Calculations on an isolated Ta adatom on Ru(0001) under 3% biaxial compressive strain with r2SCAN+rVV10 yield a closest Ru separation at the energetically most favourable adsorption site of 2.38 angstrom, an adatom height at the lowest-energy site, relative to the outermost atom of the clean surface of 1.86 angstrom, a Bader charge at the most stable site of 0.89 e, an absolute Hirshfeld spin moment of the adatom at its most stable site of 0.00 μB and a hcp-hollow energy minus fcc-hollow energy of -0.419 eV. With DFT (PBEsol), we obtain for a single Ru adatom on 1 ML pseudomorphic Ru/Pt(111) (remark: the added element's arrangement is assumed) a shortest adatom–Ru bond length at the saddle point of the hop with the lowest activation energy of 2.25 angstrom, an adatom z coordinate at the saddle point of the easiest hop, with the clean surface's topmost atom at z = 0 of 1.52 angstrom, a Bader charge in the transition state (TS) of the easiest hop of -0.02 e and an abs(ms) of the adatom from Hirshfeld partitioning, saddle point of the lowest-barrier hop of 0.15 μB.